Relaxed structures from a DFT study of a neutral P atom on Si's site in clean Si(001)-2×1, strained by +1.5% in its plane

They can include metastable forms, forms that only their symmetry keeps from distorting, and reference structures, such as a clean host or a free molecule. Many lattices were held, and may come from another functional. Learned potentials proposed many of the starting structures, and made any amorphous part.

A slab (32 H, 1 P and 223 Si atoms, net moment 1 μB), relaxed in r2SCAN+rVV10 with the first 64 atoms held:
256
Lattice="15.6054 0 0 0 15.6054 0 0 0 30" pbc="T T F"
H 1.144 1.951 6
H 2.758 1.951 6
H 5.045 1.951 6
H 6.659 1.951 6
H 8.946 1.951 6
H 10.56 1.951 6
H 12.848 1.951 6
H 14.462 1.951 6
H 1.144 5.852 6
H 2.758 5.852 6
H 5.045 5.852 6
H 6.659 5.852 6
H 8.946 5.852 6
H 10.56 5.852 6
H 12.848 5.852 6
H 14.462 5.852 6
H 1.144 9.753 6
H 2.758 9.753 6
H 5.045 9.753 6
H 6.659 9.753 6
H 8.946 9.753 6
H 10.56 9.753 6
H 12.848 9.753 6
H 14.462 9.753 6
H 1.144 13.655 6
H 2.758 13.655 6
H 5.045 13.655 6
H 6.659 13.655 6
H 8.946 13.655 6
H 10.56 13.655 6
H 12.848 13.655 6
H 14.462 13.655 6
Si 0 1.951 6.955
Si 3.901 1.951 6.955
Si 7.803 1.951 6.955
Si 11.704 1.951 6.955
Si 0 5.852 6.955
Si 3.901 5.852 6.955
Si 7.803 5.852 6.955
Si 11.704 5.852 6.955
Si 0 9.753 6.955
Si 3.901 9.753 6.955
Si 7.803 9.753 6.955
Si 11.704 9.753 6.955
Si 0 13.655 6.955
Si 3.901 13.655 6.955
Si 7.803 13.655 6.955
Si 11.704 13.655 6.955
Si 0 0 8.3
Si 3.901 0 8.3
Si 7.803 0 8.3
Si 11.704 0 8.3
Si 0 3.901 8.3
Si 3.901 3.901 8.3
Si 7.803 3.901 8.3
Si 11.704 3.901 8.3
Si 0 7.803 8.3
Si 3.901 7.803 8.3
Si 7.803 7.803 8.3
Si 11.704 7.803 8.3
Si 0 11.704 8.3
Si 3.901 11.704 8.3
Si 7.803 11.704 8.3
Si 11.704 11.704 8.3
Si 1.951 -0.001 9.64
Si 5.852 0 9.647
Si 9.754 -0.001 9.638
Si 13.655 0 9.647
Si 1.95 3.901 9.64
Si 5.852 3.901 9.647
Si 9.753 3.901 9.638
Si 13.654 3.901 9.647
Si 1.951 7.803 9.64
Si 5.852 7.803 9.647
Si 9.754 7.803 9.638
Si 13.654 7.803 9.647
Si 1.95 11.705 9.64
Si 5.852 11.704 9.647
Si 9.753 11.705 9.638
Si 13.654 11.704 9.647
Si 1.951 1.949 10.98
Si 5.853 1.95 10.994
Si 9.754 1.95 10.977
Si 13.654 1.95 10.994
Si 1.951 5.852 10.979
Si 5.852 5.852 10.994
Si 9.753 5.852 10.977
Si 13.654 5.852 10.994
Si 1.951 9.755 10.98
Si 5.852 9.754 10.994
Si 9.753 9.754 10.977
Si 13.654 9.754 10.994
Si 1.95 13.655 10.983
Si 5.852 13.655 10.994
Si 9.753 13.655 10.979
Si 13.654 13.655 10.994
Si 0.008 1.948 12.33
Si 3.894 1.95 12.33
Si 7.813 1.949 12.329
Si 11.694 1.95 12.329
Si 0.008 5.852 12.33
Si 3.893 5.852 12.33
Si 7.812 5.852 12.328
Si 11.694 5.852 12.329
Si 0.008 9.754 12.33
Si 3.893 9.756 12.33
Si 7.812 9.754 12.329
Si 11.693 9.755 12.329
Si 0.006 13.654 12.333
Si 3.895 13.656 12.332
Si 7.812 13.655 12.33
Si 11.694 13.654 12.33
Si 3.889 0.001 13.676
Si 7.813 -0.001 13.675
Si 11.686 -0.001 13.673
Si 0.017 3.9 13.672
Si 3.893 3.901 13.673
Si 7.822 3.9 13.67
Si 11.696 3.901 13.672
Si 0.008 7.803 13.672
Si 3.885 7.805 13.672
Si 7.811 7.803 13.672
Si 11.686 7.804 13.671
Si 0.013 11.703 13.677
Si 3.894 11.706 13.677
Si 7.82 11.704 13.673
Si 11.693 11.705 13.675
Si 0.007 15.604 13.677
Si 5.852 0.001 14.996
Si 1.956 3.9 15.043
Si 5.86 3.9 14.986
Si 9.759 3.899 15.043
Si 13.66 3.899 14.988
Si 1.946 7.805 15.042
Si 5.847 7.805 14.988
Si 9.748 7.805 15.043
Si 13.647 7.804 14.986
Si 1.954 11.706 15.043
Si 5.862 11.706 14.993
Si 9.757 11.707 15.047
Si 13.655 11.702 14.996
Si 1.948 15.603 15.043
Si 9.75 15.602 15.046
Si 13.645 15.603 14.993
Si 13.653 1.95 16.324
Si 5.86 1.955 16.327
Si 5.85 5.851 16.314
Si 13.659 5.853 16.314
Si 13.647 9.748 16.328
Si 5.854 9.754 16.323
Si 5.859 13.656 16.328
Si 13.648 13.654 16.328
Si 1.953 1.948 16.394
Si 9.756 1.948 16.397
Si 1.952 5.852 16.393
Si 9.754 5.852 16.394
Si 1.949 9.756 16.395
Si 9.752 9.755 16.398
Si 1.951 13.655 16.399
Si 9.754 13.654 16.406
Si 7.774 1.95 17.712
Si 11.741 1.943 17.706
Si 15.568 1.944 17.698
Si 3.944 1.95 17.699
Si 3.943 5.851 17.697
Si 7.761 5.853 17.694
Si 11.748 5.85 17.694
Si 15.566 5.853 17.697
Si 3.941 9.759 17.698
Si 7.766 9.761 17.706
Si 11.734 9.753 17.712
Si 15.564 9.754 17.699
Si 11.74 13.65 17.716
Si 3.944 13.653 17.701
Si 7.768 13.659 17.716
Si 15.564 13.656 17.701
Si 3.987 -0.001 19.038
Si 3.937 3.901 19.04
Si 7.728 3.911 19.047
Si 11.755 3.904 19.038
Si 15.532 3.897 19.03
Si 3.978 7.806 19.031
Si 7.755 7.799 19.038
Si 11.781 7.792 19.047
Si 15.573 7.803 19.04
Si 3.936 11.705 19.048
Si 15.522 11.705 19.038
Si 15.573 15.604 19.049
Si 7.78 0.005 19.063
Si 7.728 11.706 19.057
Si 11.729 11.698 19.063
Si 11.78 15.603 19.057
Si 9.79 0.013 20.295
Si 1.921 3.901 20.258
Si 9.743 3.902 20.261
Si 1.984 7.803 20.258
Si 9.766 7.799 20.261
Si 1.915 11.706 20.257
Si 9.719 11.688 20.294
Si 1.988 15.603 20.258
Si 5.879 -0.001 20.505
Si 5.824 3.893 20.499
Si 13.64 3.891 20.493
Si 5.87 7.813 20.494
Si 13.686 7.81 20.499
Si 5.824 11.707 20.511
Si 13.63 11.704 20.505
Si 13.685 15.601 20.511
P 9.755 5.851 21.485
Si 1.954 1.95 21.567
Si 9.758 1.972 21.622
Si 1.952 5.852 21.57
Si 9.751 9.73 21.622
Si 1.95 9.755 21.567
Si 1.952 13.654 21.574
Si 9.754 13.653 21.595
Si 5.848 1.945 21.893
Si 13.659 1.95 21.895
Si 13.641 5.847 21.858
Si 5.87 5.855 21.858
Si 5.85 9.753 21.896
Si 13.662 9.758 21.893
Si 13.655 13.649 21.9
Si 5.853 13.659 21.9
Si 7.99 5.778 23.018
Si 11.521 5.924 23.017
Si 3.78 1.847 23.107
Si 11.608 1.839 23.139
Si 7.907 2.046 23.112
Si 0.127 2.05 23.102
Si 0.106 5.751 23.104
Si 3.8 5.951 23.103
Si 3.777 9.654 23.103
Si 11.603 9.656 23.112
Si 0.126 9.855 23.107
Si 7.902 9.863 23.14
Si 0.121 13.55 23.11
Si 7.92 13.568 23.112
Si 11.588 13.737 23.112
Si 3.781 13.759 23.111
Si 8.791 0.007 23.82
Si 2.909 3.903 23.831
Si 10.683 3.863 23.79
Si 0.996 7.799 23.83
Si 8.828 7.839 23.79
Si 2.902 11.708 23.838
Si 10.717 11.694 23.822
Si 1 15.602 23.836
Si 3.224 0.001 24.522
Si 0.681 3.902 24.51
Si 8.464 3.942 24.463
Si 3.224 7.8 24.508
Si 11.047 7.759 24.462
Si 0.677 11.702 24.523
Si 8.491 11.718 24.512
Si 11.017 15.588 24.51

A slab (32 H, 1 P and 223 Si atoms, net moment 1 μB), relaxed in r2SCAN+rVV10 with the first 64 atoms held:
256
Lattice="15.6054 0 0 0 15.6054 0 0 0 30" pbc="T T F"
H 1.144 1.951 6
H 2.758 1.951 6
H 5.045 1.951 6
H 6.659 1.951 6
H 8.946 1.951 6
H 10.56 1.951 6
H 12.848 1.951 6
H 14.462 1.951 6
H 1.144 5.852 6
H 2.758 5.852 6
H 5.045 5.852 6
H 6.659 5.852 6
H 8.946 5.852 6
H 10.56 5.852 6
H 12.848 5.852 6
H 14.462 5.852 6
H 1.144 9.753 6
H 2.758 9.753 6
H 5.045 9.753 6
H 6.659 9.753 6
H 8.946 9.753 6
H 10.56 9.753 6
H 12.848 9.753 6
H 14.462 9.753 6
H 1.144 13.655 6
H 2.758 13.655 6
H 5.045 13.655 6
H 6.659 13.655 6
H 8.946 13.655 6
H 10.56 13.655 6
H 12.848 13.655 6
H 14.462 13.655 6
Si 0 1.951 6.955
Si 3.901 1.951 6.955
Si 7.803 1.951 6.955
Si 11.704 1.951 6.955
Si 0 5.852 6.955
Si 3.901 5.852 6.955
Si 7.803 5.852 6.955
Si 11.704 5.852 6.955
Si 0 9.753 6.955
Si 3.901 9.753 6.955
Si 7.803 9.753 6.955
Si 11.704 9.753 6.955
Si 0 13.655 6.955
Si 3.901 13.655 6.955
Si 7.803 13.655 6.955
Si 11.704 13.655 6.955
Si 0 0 8.3
Si 3.901 0 8.3
Si 7.803 0 8.3
Si 11.704 0 8.3
Si 0 3.901 8.3
Si 3.901 3.901 8.3
Si 7.803 3.901 8.3
Si 11.704 3.901 8.3
Si 0 7.803 8.3
Si 3.901 7.803 8.3
Si 7.803 7.803 8.3
Si 11.704 7.803 8.3
Si 0 11.704 8.3
Si 3.901 11.704 8.3
Si 7.803 11.704 8.3
Si 11.704 11.704 8.3
Si 1.951 0 9.639
Si 5.852 0 9.647
Si 9.754 0 9.638
Si 1.95 3.901 9.638
Si 5.852 3.901 9.647
Si 9.753 3.901 9.638
Si 13.654 3.902 9.648
Si 1.951 7.803 9.638
Si 5.852 7.802 9.647
Si 9.754 7.803 9.638
Si 13.655 7.802 9.648
Si 1.95 11.704 9.638
Si 5.852 11.704 9.647
Si 9.753 11.704 9.638
Si 13.655 11.703 9.648
Si 13.655 0 9.65
Si 1.95 1.951 10.978
Si 5.852 1.951 10.994
Si 9.754 1.951 10.978
Si 13.654 1.953 10.997
Si 1.95 5.852 10.977
Si 5.852 5.852 10.993
Si 9.754 5.852 10.977
Si 13.654 5.852 10.995
Si 1.949 9.753 10.978
Si 5.852 9.753 10.993
Si 9.753 9.753 10.977
Si 13.654 9.753 10.995
Si 1.95 13.654 10.978
Si 5.852 13.654 10.994
Si 9.754 13.654 10.978
Si 13.654 13.652 10.997
Si 7.813 1.949 12.328
Si 0.011 1.953 12.332
Si 3.891 1.951 12.328
Si 11.692 1.953 12.332
Si 0.01 5.852 12.33
Si 3.891 5.851 12.328
Si 7.812 5.851 12.328
Si 11.693 5.852 12.33
Si 0.009 9.752 12.33
Si 3.891 9.755 12.328
Si 7.812 9.753 12.328
Si 11.693 9.754 12.33
Si 0.011 13.653 12.332
Si 3.891 13.655 12.328
Si 7.813 13.655 12.328
Si 11.693 13.652 12.332
Si 0.009 0 13.673
Si 3.882 0.001 13.671
Si 7.813 -0.001 13.673
Si 11.687 0 13.672
Si 0.019 3.905 13.677
Si 3.89 3.901 13.673
Si 7.822 3.901 13.67
Si 11.692 3.905 13.679
Si 0.008 7.802 13.674
Si 3.881 7.803 13.668
Si 7.813 7.802 13.671
Si 11.686 7.803 13.673
Si 0.019 11.7 13.677
Si 3.89 11.705 13.672
Si 7.822 11.704 13.67
Si 11.692 11.701 13.679
Si 1.945 0 15.044
Si 5.845 0 14.984
Si 9.75 0 15.044
Si 13.649 0 14.987
Si 5.859 3.895 14.982
Si 13.66 3.901 14.989
Si 1.947 7.802 15.045
Si 5.844 7.803 14.981
Si 9.747 7.803 15.046
Si 13.648 7.802 14.988
Si 5.859 11.711 14.982
Si 13.66 11.705 14.989
Si 1.958 3.903 15.051
Si 9.752 3.903 15.052
Si 1.959 11.702 15.051
Si 9.752 11.701 15.052
Si 5.852 1.948 16.318
Si 13.655 1.949 16.32
Si 5.852 5.849 16.306
Si 13.653 5.852 16.318
Si 5.852 9.757 16.307
Si 13.654 9.753 16.318
Si 5.852 13.657 16.317
Si 13.655 13.656 16.32
Si 1.947 1.949 16.4
Si 9.756 1.949 16.4
Si 1.95 5.859 16.407
Si 9.752 5.86 16.408
Si 1.95 9.745 16.407
Si 9.752 9.745 16.408
Si 1.947 13.656 16.4
Si 9.756 13.656 16.401
Si 3.942 1.946 17.696
Si 7.762 1.944 17.697
Si 11.749 1.949 17.704
Si 15.562 1.947 17.705
Si 3.958 5.837 17.703
Si 7.744 5.842 17.704
Si 11.746 5.849 17.705
Si 15.56 5.85 17.704
Si 3.958 9.768 17.703
Si 7.744 9.763 17.705
Si 11.747 9.756 17.705
Si 15.561 9.755 17.704
Si 3.942 13.658 17.696
Si 7.762 13.662 17.697
Si 11.749 13.656 17.704
Si 15.561 13.658 17.704
Si 3.981 0 19.041
Si 7.775 0 19.049
Si 11.789 0 19.048
Si 3.927 3.891 19.046
Si 7.729 3.892 19.04
Si 11.741 3.898 19.048
Si 15.521 3.899 19.044
Si 3.979 7.802 19.031
Si 7.761 7.802 19.042
Si 11.776 7.802 19.039
Si 15.568 7.802 19.039
Si 3.926 11.713 19.046
Si 7.729 11.714 19.04
Si 11.741 11.707 19.047
Si 15.522 11.706 19.044
Si 15.57 0 19.054
Si 1.984 -0.001 20.264
Si 9.79 0 20.268
Si 1.914 3.896 20.266
Si 9.726 3.895 20.263
Si 1.98 7.802 20.268
Si 9.776 7.802 20.28
Si 1.914 11.709 20.267
Si 9.726 11.711 20.263
Si 5.881 0 20.496
Si 13.683 -0.001 20.519
Si 5.824 3.903 20.485
Si 13.627 3.899 20.511
P 5.871 7.802 20.482
Si 13.678 7.802 20.512
Si 5.823 11.702 20.485
Si 13.627 11.706 20.511
Si 1.956 1.946 21.577
Si 9.755 1.95 21.577
Si 1.941 5.85 21.566
Si 9.757 5.844 21.568
Si 1.94 9.755 21.564
Si 9.757 9.762 21.567
Si 1.956 13.658 21.579
Si 9.756 13.656 21.577
Si 5.856 1.953 21.895
Si 13.656 1.954 21.907
Si 13.65 5.849 21.897
Si 5.845 5.865 21.875
Si 5.845 9.74 21.875
Si 13.65 9.754 21.897
Si 5.856 13.652 21.894
Si 13.657 13.651 21.908
Si 3.79 1.845 23.101
Si 11.579 1.856 23.114
Si 0.13 2.049 23.11
Si 7.923 2.05 23.098
Si 0.118 5.757 23.105
Si 7.925 5.771 23.081
Si 11.577 5.947 23.105
Si 3.768 5.983 23.08
Si 3.766 9.622 23.078
Si 11.576 9.659 23.105
Si 0.119 9.846 23.104
Si 7.925 9.833 23.08
Si 0.13 13.554 23.112
Si 7.923 13.555 23.097
Si 11.58 13.75 23.114
Si 3.791 13.762 23.101
Si 1.005 -0.001 23.83
Si 8.79 -0.001 23.824
Si 2.938 3.906 23.794
Si 10.689 3.904 23.819
Si 1 7.801 23.821
Si 8.796 7.802 23.826
Si 2.939 11.7 23.794
Si 10.689 11.702 23.819
Si 3.233 0.001 24.518
Si 11.014 0 24.51
Si 0.717 3.91 24.498
Si 8.451 3.91 24.503
Si 3.229 7.804 24.531
Si 11.02 7.803 24.51
Si 0.718 11.692 24.496
Si 8.451 11.694 24.501

A slab (32 H, 1 P and 223 Si atoms, net moment 1 μB), relaxed in r2SCAN+rVV10 with the first 64 atoms held:
256
Lattice="15.6054 0 0 0 15.6054 0 0 0 30" pbc="T T F"
H 1.144 1.951 6
H 2.758 1.951 6
H 5.045 1.951 6
H 6.659 1.951 6
H 8.946 1.951 6
H 10.56 1.951 6
H 12.848 1.951 6
H 14.462 1.951 6
H 1.144 5.852 6
H 2.758 5.852 6
H 5.045 5.852 6
H 6.659 5.852 6
H 8.946 5.852 6
H 10.56 5.852 6
H 12.848 5.852 6
H 14.462 5.852 6
H 1.144 9.753 6
H 2.758 9.753 6
H 5.045 9.753 6
H 6.659 9.753 6
H 8.946 9.753 6
H 10.56 9.753 6
H 12.848 9.753 6
H 14.462 9.753 6
H 1.144 13.655 6
H 2.758 13.655 6
H 5.045 13.655 6
H 6.659 13.655 6
H 8.946 13.655 6
H 10.56 13.655 6
H 12.848 13.655 6
H 14.462 13.655 6
Si 0 1.951 6.955
Si 3.901 1.951 6.955
Si 7.803 1.951 6.955
Si 11.704 1.951 6.955
Si 0 5.852 6.955
Si 3.901 5.852 6.955
Si 7.803 5.852 6.955
Si 11.704 5.852 6.955
Si 0 9.753 6.955
Si 3.901 9.753 6.955
Si 7.803 9.753 6.955
Si 11.704 9.753 6.955
Si 0 13.655 6.955
Si 3.901 13.655 6.955
Si 7.803 13.655 6.955
Si 11.704 13.655 6.955
Si 0 0 8.3
Si 3.901 0 8.3
Si 7.803 0 8.3
Si 11.704 0 8.3
Si 0 3.901 8.3
Si 3.901 3.901 8.3
Si 7.803 3.901 8.3
Si 11.704 3.901 8.3
Si 0 7.803 8.3
Si 3.901 7.803 8.3
Si 7.803 7.803 8.3
Si 11.704 7.803 8.3
Si 0 11.704 8.3
Si 3.901 11.704 8.3
Si 7.803 11.704 8.3
Si 11.704 11.704 8.3
Si 1.951 0 9.643
Si 5.852 -0.001 9.647
Si 9.754 0 9.639
Si 13.655 0 9.647
Si 1.951 3.902 9.64
Si 5.852 3.901 9.647
Si 9.753 3.901 9.638
Si 13.654 3.901 9.647
Si 1.951 7.803 9.639
Si 5.852 7.802 9.647
Si 9.754 7.802 9.637
Si 13.655 7.803 9.647
Si 1.951 11.704 9.64
Si 5.852 11.704 9.647
Si 9.753 11.704 9.638
Si 13.655 11.704 9.647
Si 1.951 1.953 10.983
Si 5.852 1.95 10.994
Si 9.754 1.951 10.978
Si 13.655 1.951 10.994
Si 1.951 5.852 10.98
Si 5.852 5.852 10.993
Si 9.753 5.852 10.976
Si 13.655 5.852 10.993
Si 1.951 9.753 10.98
Si 5.852 9.753 10.993
Si 9.753 9.753 10.976
Si 13.655 9.753 10.993
Si 1.951 13.652 10.983
Si 5.852 13.654 10.994
Si 9.754 13.654 10.978
Si 13.655 13.655 10.994
Si 7.812 1.949 12.329
Si 0.007 1.953 12.333
Si 3.896 1.953 12.333
Si 11.696 1.951 12.329
Si 0.008 5.853 12.33
Si 3.894 5.852 12.33
Si 7.813 5.851 12.327
Si 11.694 5.851 12.327
Si 0.008 9.752 12.329
Si 3.894 9.753 12.33
Si 7.813 9.752 12.327
Si 11.694 9.754 12.327
Si 0.007 13.652 12.333
Si 3.895 13.652 12.333
Si 7.812 13.655 12.329
Si 11.695 13.655 12.329
Si 0.009 0 13.674
Si 3.886 0 13.673
Si 7.812 -0.001 13.673
Si 11.686 0 13.671
Si 0.013 3.906 13.678
Si 3.897 3.906 13.679
Si 7.821 3.901 13.67
Si 11.695 3.902 13.672
Si 0.008 7.802 13.674
Si 3.885 7.803 13.673
Si 7.812 7.802 13.671
Si 11.685 7.803 13.669
Si 0.013 11.698 13.677
Si 3.897 11.699 13.678
Si 7.821 11.702 13.67
Si 11.695 11.704 13.672
Si 1.947 0 15.043
Si 5.848 0 14.989
Si 9.749 0 15.044
Si 13.648 0 14.986
Si 1.955 3.902 15.044
Si 5.866 3.906 14.995
Si 9.758 3.895 15.042
Si 13.654 3.907 14.996
Si 1.946 7.802 15.043
Si 5.85 7.803 14.989
Si 9.749 7.802 15.042
Si 13.645 7.802 14.986
Si 1.955 11.703 15.043
Si 5.865 11.699 14.994
Si 9.757 11.709 15.041
Si 13.654 11.697 14.995
Si 5.855 1.952 16.32
Si 13.654 1.951 16.318
Si 5.859 5.86 16.33
Si 13.647 5.863 16.33
Si 5.859 9.744 16.33
Si 13.647 9.742 16.33
Si 5.855 13.652 16.32
Si 13.654 13.654 16.317
Si 9.754 1.949 16.4
Si 1.951 1.951 16.396
Si 9.753 5.849 16.391
Si 1.95 5.852 16.395
Si 1.95 9.753 16.395
Si 9.753 9.755 16.39
Si 1.951 13.653 16.395
Si 9.753 13.656 16.399
Si 7.762 1.947 17.703
Si 11.746 1.948 17.7
Si 15.564 1.949 17.697
Si 3.943 1.952 17.698
Si 3.942 5.848 17.699
Si 7.779 5.843 17.713
Si 11.727 5.843 17.713
Si 15.564 5.852 17.699
Si 3.942 9.756 17.699
Si 7.779 9.762 17.713
Si 11.726 9.761 17.712
Si 15.564 9.753 17.699
Si 3.943 13.652 17.697
Si 7.762 13.657 17.703
Si 11.746 13.655 17.699
Si 15.564 13.656 17.696
Si 3.983 -0.001 19.032
Si 7.772 -0.001 19.047
Si 15.572 -0.001 19.041
Si 3.936 3.9 19.045
Si 15.522 3.899 19.036
Si 3.986 7.802 19.028
Si 15.562 7.802 19.036
Si 3.935 11.704 19.045
Si 15.522 11.705 19.035
Si 11.785 15.604 19.04
Si 7.728 3.894 19.053
Si 11.738 3.893 19.051
Si 7.789 7.802 19.054
Si 11.751 7.802 19.055
Si 7.727 11.711 19.053
Si 11.738 11.71 19.051
Si 1.915 3.9 20.256
Si 9.728 3.902 20.273
Si 1.981 7.802 20.258
P 9.772 7.801 20.277
Si 1.915 11.704 20.255
Si 9.728 11.701 20.272
Si 1.985 15.603 20.252
Si 9.788 15.604 20.258
Si 5.875 -0.001 20.495
Si 5.822 3.898 20.508
Si 13.631 3.897 20.504
Si 5.88 7.802 20.509
Si 13.672 7.802 20.513
Si 5.822 11.705 20.507
Si 13.631 11.706 20.503
Si 13.685 15.604 20.499
Si 1.95 1.947 21.565
Si 9.766 1.943 21.575
Si 1.946 5.85 21.568
Si 9.758 5.852 21.591
Si 1.947 9.753 21.565
Si 9.759 9.75 21.589
Si 1.95 13.655 21.567
Si 9.766 13.659 21.576
Si 5.847 1.942 21.889
Si 13.653 1.946 21.89
Si 13.655 5.849 21.888
Si 5.834 5.855 21.889
Si 5.835 9.748 21.889
Si 13.656 9.754 21.888
Si 5.847 13.66 21.889
Si 13.654 13.656 21.891
Si 3.778 1.847 23.102
Si 11.588 1.842 23.101
Si 0.12 2.047 23.097
Si 7.923 2.022 23.08
Si 0.117 5.751 23.104
Si 7.906 5.81 23.083
Si 3.769 5.957 23.107
Si 11.593 5.982 23.092
Si 3.769 9.649 23.106
Si 11.593 9.622 23.092
Si 7.908 9.791 23.082
Si 0.12 9.85 23.102
Si 0.12 13.553 23.101
Si 7.922 13.578 23.081
Si 3.778 13.758 23.104
Si 11.59 13.76 23.102
Si 2.901 3.899 23.828
Si 10.748 3.914 23.766
Si 0.994 7.8 23.835
Si 2.901 11.707 23.83
Si 10.748 11.69 23.766
Si 0.996 15.603 23.83
Si 8.814 15.602 23.826
Si 8.816 7.8 23.865
Si 8.528 3.921 24.374
Si 8.528 11.679 24.376
Si 3.223 0.001 24.514
Si 11.038 -0.001 24.528
Si 0.674 3.896 24.507
Si 3.219 7.803 24.523
Si 0.674 11.702 24.51
Si 11.058 7.802 24.552
